Calculated properties

Compound  Case  Functional  Remark  Charge state stable throughout the band gap of amorphous ZrO$_2$ [e]
V_O–F complex near the a-ZrO$_2$/a-Al$_2$O$_3$ interface  1.9 Å into the amorphous Al2O3 from interface 1  r²SCAN  one site in one model; shallow levels aren't counted  1